Relaxed structures from a DFT study of CF4 adsorbed on bare In0.5Ga0.5As(110)

They can include metastable forms and reference structures, such as a clean host or a free molecule. Learned potentials proposed many of the starting structures, and made any amorphous part.

A slab (As30CF4Ga15In15), relaxed in r2SCAN+rVV10 with the first 24 atoms held:
65
Lattice="10.1604 0 0 -0.0606 14.3474 0 0 0 26" pbc="T T F"
As 9.29 2.441 5
As 2.495 7.223 5.001
As 5.863 12.005 5.002
As 2.868 0.101 5.187
As 6.235 4.884 5.186
As 9.6 9.665 5.185
In 0.324 0.246 5.726
In 3.692 5.027 5.726
In 7.057 9.808 5.729
Ga 7.025 2.679 5.833
Ga 0.23 7.46 5.834
Ga 3.598 12.243 5.835
As 5.894 1.146 7.337
In 0.028 3.471 7.277
As 9.26 5.927 7.338
In 3.393 8.253 7.279
As 2.467 10.711 7.339
In 6.761 13.036 7.279
Ga 3.418 1.101 7.382
Ga 6.785 5.884 7.382
Ga -0.008 10.668 7.379
As 2.648 3.445 7.492
As 6.013 8.226 7.495
As 9.381 13.01 7.493
As 5.924 4.769 9.437
As 9.294 9.553 9.438
As 2.502 14.33 9.437
In 6.846 2.313 9.482
As 9.472 2.271 9.532
Ga 3.44 4.69 9.484
In 0.051 7.094 9.484
As 2.676 7.056 9.537
Ga 6.808 9.472 9.487
As 6.046 11.838 9.535
In 3.421 11.871 9.488
Ga 0.018 14.254 9.485
As 2.535 3.518 11.474
As 5.902 8.308 11.48
As 9.275 13.088 11.477
As 6.074 1.025 11.629
Ga 0.07 3.455 11.588
As 9.429 5.797 11.624
Ga 3.437 8.239 11.595
As 2.649 10.585 11.639
Ga 6.81 13.03 11.586
In 3.448 1.064 11.692
In 6.805 5.851 11.693
In 0.023 10.63 11.696
Ga 7.129 2.606 13.138
Ga 0.319 7.377 13.13
Ga 3.711 12.17 13.141
In 0.306 0.26 13.245
In 3.668 5.034 13.242
In 7.038 9.828 13.243
As 9.473 2.605 13.784
As 2.659 7.37 13.778
As 6.057 12.179 13.776
As 6.138 4.657 13.971
As 9.507 9.433 13.967
As 2.717 14.221 13.97
F 5.569 8.602 15.422
F 3.988 10.011 15.899
C 4.909 9.216 16.414
F 5.769 9.929 17.118
F 4.343 8.306 17.178

A slab (As30CF4Ga15In15), relaxed in r2SCAN+rVV10 with the first 24 atoms held:
65
Lattice="10.1604 0 0 -0.0606 14.3474 0 0 0 26" pbc="T T F"
As 9.29 2.441 5
As 2.495 7.223 5.001
As 5.863 12.005 5.002
As 2.868 0.101 5.187
As 6.235 4.884 5.186
As 9.6 9.665 5.185
In 0.324 0.246 5.726
In 3.692 5.027 5.726
In 7.057 9.808 5.729
Ga 7.025 2.679 5.833
Ga 0.23 7.46 5.834
Ga 3.598 12.243 5.835
As 5.894 1.146 7.337
In 0.028 3.471 7.277
As 9.26 5.927 7.338
In 3.393 8.253 7.279
As 2.467 10.711 7.339
In 6.761 13.036 7.279
Ga 3.418 1.101 7.382
Ga 6.785 5.884 7.382
Ga -0.008 10.668 7.379
As 2.648 3.445 7.492
As 6.013 8.226 7.495
As 9.381 13.01 7.493
As 5.924 4.769 9.437
As 9.294 9.553 9.438
As 2.502 14.33 9.437
In 6.847 2.313 9.482
As 9.472 2.271 9.532
Ga 3.44 4.69 9.484
In 0.051 7.094 9.484
As 2.677 7.056 9.537
Ga 6.808 9.472 9.486
As 6.047 11.839 9.535
In 3.422 11.872 9.488
Ga 0.018 14.254 9.485
As 2.536 3.518 11.475
As 5.902 8.308 11.479
As 9.275 13.087 11.478
As 6.074 1.024 11.629
Ga 0.071 3.455 11.588
As 9.43 5.797 11.624
Ga 3.437 8.239 11.595
As 2.649 10.585 11.639
Ga 6.81 13.03 11.588
In 3.448 1.064 11.692
In 6.806 5.85 11.693
In 0.024 10.63 11.695
Ga 7.129 2.605 13.139
Ga 0.32 7.378 13.131
Ga 3.711 12.169 13.141
In 0.307 0.26 13.245
In 3.669 5.034 13.243
In 7.039 9.826 13.242
As 9.474 2.605 13.784
As 2.66 7.371 13.779
As 6.057 12.177 13.777
As 6.139 4.657 13.971
As 9.508 9.433 13.966
As 2.718 14.22 13.97
F 5.613 8.55 15.396
F 4.055 9.961 15.934
C 4.981 9.151 16.415
F 5.863 9.844 17.111
F 4.426 8.231 17.175

A slab (As30CF4Ga15In15), relaxed in r2SCAN+rVV10 with the first 24 atoms held:
65
Lattice="10.1604 0 0 -0.0606 14.3474 0 0 0 26" pbc="T T F"
As 9.29 2.441 5
As 2.495 7.223 5.001
As 5.863 12.005 5.002
As 2.868 0.101 5.187
As 6.235 4.884 5.186
As 9.6 9.665 5.185
In 0.324 0.246 5.726
In 3.692 5.027 5.726
In 7.057 9.808 5.729
Ga 7.025 2.679 5.833
Ga 0.23 7.46 5.834
Ga 3.598 12.243 5.835
As 5.894 1.146 7.337
In 0.028 3.471 7.277
As 9.26 5.927 7.338
In 3.393 8.253 7.279
As 2.467 10.711 7.339
In 6.761 13.036 7.279
Ga 3.418 1.101 7.382
Ga 6.785 5.884 7.382
Ga -0.008 10.668 7.379
As 2.648 3.445 7.492
As 6.013 8.226 7.495
As 9.381 13.01 7.493
As 5.929 4.765 9.437
As 9.291 9.552 9.435
As 2.5 14.335 9.44
In 6.849 2.307 9.486
As 9.474 2.274 9.534
Ga 3.444 4.689 9.485
In 0.052 7.095 9.483
As 2.677 7.053 9.534
Ga 6.807 9.473 9.486
As 6.044 11.838 9.536
In 3.419 11.877 9.485
Ga 0.014 14.255 9.485
As 2.541 3.523 11.478
As 5.903 8.302 11.476
As 9.269 13.09 11.477
As 6.077 1.02 11.637
Ga 0.076 3.464 11.588
As 9.441 5.807 11.63
Ga 3.437 8.238 11.589
As 2.637 10.579 11.625
Ga 6.804 13.022 11.594
In 3.451 1.066 11.697
In 6.814 5.846 11.692
In 0.012 10.633 11.691
Ga 7.137 2.604 13.14
Ga 0.335 7.388 13.139
Ga 3.687 12.161 13.131
In 0.306 0.261 13.241
In 3.673 5.042 13.244
In 7.036 9.818 13.244
As 9.483 2.611 13.778
As 2.68 7.387 13.785
As 6.027 12.155 13.778
As 6.144 4.655 13.97
As 9.507 9.441 13.971
As 2.714 14.217 13.967
F 8.996 13.294 15.379
F 7.526 0.37 15.96
C 8.379 13.88 16.415
F 9.337 0.193 17.124
F 7.812 12.95 17.155

A slab (As30CF4Ga15In15), relaxed in r2SCAN+rVV10 with the first 24 atoms held:
65
Lattice="10.1604 0 0 -0.0606 14.3474 0 0 0 26" pbc="T T F"
As 9.29 2.441 5
As 2.495 7.223 5.001
As 5.863 12.005 5.002
As 2.868 0.101 5.187
As 6.235 4.884 5.186
As 9.6 9.665 5.185
In 0.324 0.246 5.726
In 3.692 5.027 5.726
In 7.057 9.808 5.729
Ga 7.025 2.679 5.833
Ga 0.23 7.46 5.834
Ga 3.598 12.243 5.835
As 5.894 1.146 7.337
In 0.028 3.471 7.277
As 9.26 5.927 7.338
In 3.393 8.253 7.279
As 2.467 10.711 7.339
In 6.761 13.036 7.279
Ga 3.418 1.101 7.382
Ga 6.785 5.884 7.382
Ga -0.008 10.668 7.379
As 2.648 3.445 7.492
As 6.013 8.226 7.495
As 9.381 13.01 7.493
As 5.928 4.766 9.437
As 9.292 9.551 9.435
As 2.501 14.334 9.439
In 6.85 2.308 9.485
As 9.475 2.274 9.535
Ga 3.443 4.688 9.485
In 0.052 7.093 9.484
As 2.678 7.053 9.534
Ga 6.808 9.472 9.486
As 6.044 11.838 9.536
In 3.419 11.876 9.485
Ga 0.015 14.255 9.484
As 2.54 3.522 11.479
As 5.904 8.303 11.478
As 9.271 13.089 11.474
As 6.077 1.02 11.634
Ga 0.075 3.461 11.592
As 9.44 5.804 11.631
Ga 3.439 8.238 11.589
As 2.639 10.58 11.627
Ga 6.806 13.023 11.592
In 3.453 1.066 11.695
In 6.814 5.846 11.692
In 0.014 10.632 11.692
Ga 7.136 2.601 13.142
Ga 0.336 7.386 13.139
Ga 3.69 12.163 13.131
In 0.307 0.258 13.238
In 3.674 5.041 13.245
In 7.038 9.821 13.245
As 9.48 2.604 13.783
As 2.68 7.386 13.785
As 6.03 12.16 13.778
As 6.145 4.654 13.97
As 9.508 9.44 13.971
As 2.716 14.218 13.965
F 9.119 13.126 15.325
F 7.731 0.185 16.116
C 8.55 13.604 16.442
F 7.955 12.614 17.074
F 9.491 14.129 17.205
